DFT results

At the r²SCAN+rVV10 level, La6CSe3S2 (space group C2/m) shows a real part of the dielectric constant at a wavelength of 633 nm of 1.2 and an imaginary relative permittivity (2nk) at 633 nm of 3.1.
At the r²SCAN level, HfTi$_{3}$As$_{2}$ (space group I4mm) shows a real part of the dielectric constant at a wavelength of 633 nm of -1.9 and an imaginary relative permittivity (2nk) at 633 nm of 18.